{"formula": "Cd5BeS3Se3", "sg": "P3m1", "xc": "PET-MAD-S 1.6 (machine-learned potential)", "formation enthalpy [eV/atom]": -0.8}
{"formula": "Nb2Mo2CN", "sg": "#156", "xc": "DFT (PBEsol)", "volume per atom [Å³/atom]": 13}
{"formula": "Au4PdU", "sg": "#216", "xc": "DFT (r2SCAN)", "remark": "doubtful: so small a gap may close between the k-points", "calculated band gap [eV]": 0.0}
{"formula": "ZnPt2Sc", "sg": "#123", "xc": "PBEsol+SOC", "remark": "doubtful", "average v_F [10⁵ m/s]": 7.382}
{"formula": "GaCo2Sc3", "sg": "#123", "case": "ferromagnetic", "xc": "WC", "electronic DOS in a window of about ±0.4 eV centered on the Fermi energy [states/eV per atom]": 0.558, "spin polarization near the Fermi level [%]": 12.19, "maximum local spin moment [μ_B]": 0.516}
{"formula": "TaMo2WSe8", "sg": "#156", "xc": "r2SCAN+D3(BJ)", "remark": "without LO-TO splitting", "ω_max(Γ) [cm^-1]": 349}
{"formula": "AlScYLaO6", "sg": "#146", "case": "-1% [11-20] uniaxial strain", "xc": "PET-MAD-S 1.6+D3(BJ) (machine-learned potential)", "volume per atom [Å³/atom]": 12}
{"formula": "Lu3NiGa2Al3", "sg": "P-62m", "xc": "DFT (PBEsol)", "formation enthalpy [eV/atom]": -0.7}